Q: What does DFT-PBEsol give for cubic SrTiO3?
A: The bulk modulus is 186 GPa.
In the lab, it shows a bulk modulus of 176 GPa.